La2Ni2In (Pbam, #55), geometry optimized at the r²SCAN level, axis convention c < a < b | r²SCAN + spin-orbit coupling + Boltzmann transport with a constant mean free path (remark: the same calculation in r2SCAN missed its lab check; so anisotropic that a polycrystal's value can lie far from the mean) | ordinary weak-field Hall coefficient at 295 K (negative if electron-like) (field along a): 1.43 ×10⁻¹⁰ m³/C | ordinary weak-field Hall coefficient at 295 K (negative if electron-like) (field along b): -1.50 ×10⁻¹⁰ m³/C | ordinary weak-field Hall coefficient at 295 K (negative if electron-like) (field along c): -11.1 ×10⁻¹⁰ m³/C | ordinary weak-field Hall coefficient at 295 K (negative if electron-like) (averaged over directions): -3.72 ×10⁻¹⁰ m³/C
scandium-doped wurtzite AlN (33.3% of cation sites), (0001) epitaxial film, +2% biaxial strain, alloy modeled by one Al32Sc16N48 SQS | r²SCAN+rVV10 (remark: not checked against measurements) | lattice constant a: 3.327 Å | lattice constant c: 4.855 Å
amorphous phase of InGaZnO4 (270 K/ps quench), Ga atom (bonded to 4 O; 3.41 Å from the defect) at an O vacancy holding one H (charge +1; as H on metal; the missing O was bonded to 1 In, 1 Ga and 1 Zn; nearest metals Ga at 2.0 Å, In at 2.1 Å, Zn at 2.7 Å, In at 3.1 Å and Ga at 3.4 Å) | HSE06 on r²SCAN geometries (remark: such values missed their lab check; a learned potential made the glass) | quadrupole coupling C_Q of ⁷¹Ga: -13.8 MHz
gaseous SiOBr, name: bromooxosilicon | binary-encounter-Bethe (BEB) theory on Hartree-Fock orbitals with an ωB97M-V threshold (remark: not checked against measurements) | total electron-impact ionization cross section at 10 eV: 0.00381 Å² | total electron-impact ionization cross section at 12 eV: 0.158 Å² | total electron-impact ionization cross section at 15 eV: 1.01 Å² | total electron-impact ionization cross section at 20 eV: 2.87 Å² | total electron-impact ionization cross section at 30 eV: 5.34 Å² | total electron-impact ionization cross section at 50 eV: 7.32 Å²